Simulation summary

Q: What does DFT-r2SCAN give for CsKNb2O6 in Amm2?
A: The formation energy is -2.71 eV per atom.

Q: What does MACE-MPA-0 (machine-learned potential) give for Ca4AgGeN2 in Amm2?
A: The formation energy is -0.69 eV per atom.

Q: What does DFT-PBEsol give for ScTaMn4 in P4/mmm?
A: The formation energy is 0.05 eV per atom.

Task: estimate the DFT-r2SCAN result for Pd5Co2SiGe3 in P3m1 (remark: doubtful: it includes the strain energy of another functional's geometry).
Answer: formation energy -0.18 eV per atom

Q: What does SG4 give for YInSe3 in R3m (remark: doubtful: it includes the strain energy of another functional's geometry)?
A: The formation energy is -1.13 eV per atom.

Q: What does PET-OMat-S (machine-learned potential) give for Pd4In3Sb in Cmmm?
A: The formation energy is -0.29 eV per atom.

Q: What does DFT-r2SCAN give for Hf3Pd5 in P4/mmm?
A: The formation energy is -0.82 eV per atom.

Task: estimate the r²SCAN+SOC result for Ag2Te3 in Immm.
Answer: formation energy 0.04 eV per atom

Task: estimate the MACE-MPA-0 (machine-learned potential) result for Ga2AlN3 in Cm (Cm order with 44% unlike pairs).
Answer: formation energy -0.84 eV per atom

Q: What does DFT-HSE06 give for CaIn2Bi2 in P63/mmc?
A: The formation energy is -0.39 eV per atom.

Task: estimate the LAK result for CaBAsO5 in P3_121 (remark: doubtful: it includes the strain energy of another functional's geometry).
Answer: formation energy -2.41 eV per atom

Task: estimate the DFT-PBEsol result for SrCaNI in P-6m2 (P3m1 order with 0% unlike pairs).
Answer: formation energy -1.29 eV per atom

Task: estimate the DFT-HSE06 result for LaY2O4I in P4/mmm (remark: doubtful: it includes the strain energy of another functional's geometry).
Answer: formation energy -3.34 eV per atom

Q: What does rVV10 give for C4H24Cl2N8NiO8S4 in P-1?
A: The formation energy is -0.42 eV per atom.

Task: estimate the DFT-HSE06 result for MoWB in P4/mbm.
Answer: formation energy -0.31 eV per atom

Task: estimate the PET-MAD-S 1.6 (machine-learned potential) result for Nb4Pt5Pd in P4/mmm.
Answer: formation energy -0.61 eV per atom